Calculated properties

crystal, symmetry, system, method, remark, substitution energy [eV]
triclinic Ba2 Sn1 Te3, "P-1, no. 2", "substitutional P on the Te site (5-fold site), 1/18 substitution", r2SCAN meta-GGA, "doubtful: the cells may differ in a second way, such as a distortion that only some of them made, so their differences needn't come from the stated change", 1.9
rhombohedral Au1 Rh3 Y2, "R-3m, no. 166", "substitutional Cd on the Au site, 1/4 substitution", r2SCAN+rVV10, -, 0.8